DFT results

formula, symmetry, system, theory, result
MoAl5, "C2/c, No. 15", "Ag_Al (next to 10 Al and 2 Mo), 1 out of 30", r²SCAN+D3(BJ)-ATM, substitution energy E_sub 0.49 eV
Ga3PAs2, "C2221, No. 20", -, PET-MAD-S 1.6 (machine-learned potential), enthalpy of formation -0.46 eV atom⁻¹
B8 aluminum phosphide, -, -, mBEEF, DOS within ~0.4 eV of EF 0.157 states/eV per atom
HfTiCr6C4N4, "P-1, No. 2", -, r2SCAN meta-GGA, volume 8.9 Å3/atom